Calculated properties

According to PET-OMAD-S+D3(BJ) (machine-learned potential), Al$_4$As$_2$InP$_3$ in #160 has an E$_{form}$ of -0.37 eV/atom.